Compound, System, Theory, Remark, Minimum interatomic distance between H of the adsorbed molecule and Hf of the substrate surface [angstrom], q_Bader of the adsorbed molecule [e]
amorphous HfO₂ surface bearing 6.7 OH groups per nm², "H2 adsorbed on a full inhibitor layer of aniline (bound by aniline + OH* → C6H6N* + H2O; 4.2 per nm²), 1.19 nm² supercell", r2SCAN+rVV10, one patch of a glass that a learned potential made, 2.86, -0.02